formula & system & method & remark & distance from the projectile to its nearest atom (at 28.8 fs) [Å] & distance from the projectile to its nearest atom (at 53.6 fs) [Å] & distance from the projectile to its nearest atom (at 85.5 fs) [Å] & distance from the projectile to its nearest atom (at 115.4 fs) [Å] & distance from the projectile to its nearest atom (at 144.4 fs) [Å] \\
\hline
Si0.5Ge0.5(100)-p(2×2) (clean, buckled dimers) & one impact of a neutral 50 eV Ar atom, incident along the surface normal, impact point 0.1 Å from the centre of the widest gap among the topmost atoms, path 0.51 Å from Ge at 2.9 Å below the top and 1.52 Å from Ge at 4.3 Å below the top, substrate at 0 K, depths relative to the highest host atom, positive downward & r2SCAN molecular dynamics & one trajectory, not a mean & 1.40 & 1.87 & 2.66 & 3.15 & 4.22 \\